First-principles data

Task: estimate the r²SCAN result for InMgDy in P-62m (remark: 4f moments left out).
Answer: net magnetic moment 0.0 μB/atom

Task: estimate the r2SCAN+rVV10 result for Ba2RbAs5 in Cmc21.
Answer: shear modulus 17 GPa and Young's modulus 44 GPa

Q: What does r²SCAN give for the (100) surface of MnFe8 in I4/mmm?
A: The surface energy is 2.3 J/m2.

Task: estimate the r2SCAN, quasi-harmonic to first order result for Zr3Si in P42/n.
Answer: mean linear thermal expansion at 300 K by r2SCAN 7.2 10⁻⁶/K, mean linear thermal expansion from 300 to 1000 K by r2SCAN 7.8 10⁻⁶/K, mean Grüneisen parameter at 300 K by r2SCAN 1.33 and thermal pressure coefficient at 300 K by r2SCAN 2.53 MPa/K

Q: What does r2SCAN, against HSE06's band edges give for interstitial Ni in Mg2SeS in P-4m2?
A: The defect's donor level, below the conduction-band bottom is 1.47 eV and the defect's deepest level, from the nearer band edge is 1.47 eV.

Task: estimate the r2SCAN, against HSE06's band edges result for an interstitial copper atom (Cu_i) in WO3 in P21/c.
Answer: defect's deepest level, from the nearer band edge 1.12 eV

Task: estimate the r²SCAN result for Pt8Re in I4/mmm.
Answer: net magnetic moment 0.0 μB/atom

Task: estimate the r²SCAN result for defect spinel Ti3Zn2O8.
Answer: density 4.55 g/cm³, energy above competing phases -12 meV/atom and cohesive energy 5.88 eV/atom
When Ti3Zn2O8 (P4332) is measured, the density is 4.52 g/cm³ (ordered spinel, X-ray density).

Task: estimate the r2SCAN+rVV10 result for GaCoZr in P-62m.
Answer: density 7.94 g/cm³, energy above competing phases 4 meV/atom, cohesive energy 5.21 eV/atom and states at Fermi level 0.59 per eV per atom

Q: What does r²SCAN give for Co3Ce2Ge5 in Ibam?
A: The density is 8.16 g/cm³, the energy above competing phases is 2 meV/atom, the cohesive energy is 4.69 eV/atom and the states at Fermi level is 0.65 per eV per atom.

Q: What does r2SCAN+rVV10 give for the (001) surface plane of Cd3PdRb in Imma?
A: The work function is 2.9 eV.

Q: What does G0W0@r2SCAN (with r2SCAN's spin-orbit coupling added) give for CsSbI4 in C2/c?
A: The calculated least direct gap by G0W0 with spin-orbit coupling is 3.22 eV and the calculated excess of the least direct gap over the band gap by G0W0 with spin-orbit coupling is 0.05 eV.